BaCa3Ti4O12 in P4/mmm by r2SCANh => magnetic moment 0.0 μB per atom
Ho5Pt2Te2 in Cmcm by HSE (remark: 4f moments left out) => magnetic moment 0.0 μB per atom